Computed values

Within rev-vdW-DF2, the reaction dmap* → CH3N(CH3)CH2C(CH3)O* + H* on Ni/Si-terminated NiSi(111) (dmap: 1-dimethylamino-2-propoxide) (remark: not checked against measurements) is found to have a reaction energy (each species adsorbed separately) of -0.32 eV.
the gas-phase reaction SF6 → SF5 + F was studied in a collision-limit estimate on ωB97M-V//PBE0-D3(BJ) (remark: not checked against measurements), where its log10 of an upper bound on the high-pressure rate constant in s⁻¹ (200 °C) equals -28.0, its log10 of an upper bound on the high-pressure rate constant in s⁻¹ (300 °C) equals -19.8 and its log10 of an upper bound on the high-pressure rate constant in s⁻¹ (400 °C) equals -14.0.
Within PBEsol on HSE06 geometries, the C(Si)-C(Si) complex in beta-Si3N4 (charge -1, spin 1/2, about C1 symmetry, nucleus: Si with 4 N at 1.72 to 1.74 Å, 2.58 Å from the atom with the most spin) (remark: this charge is never the stable one; the isotropic part lacks core polarization) is found to have an isotropic ²⁹Si hyperfine coupling a of -85.1 MHz and an axial ²⁹Si hyperfine coupling b (A∥ = a + 2b) of -4.29 MHz.
Within CCSD(T)//ωB97X-D3(BJ), the gas-phase dissociative electron attachment e⁻ + Sn(iPr) → Sn⁻ + iPr (remark: not checked against measurements) is found to have a thermochemical threshold energy at 0 K of 0.65 eV.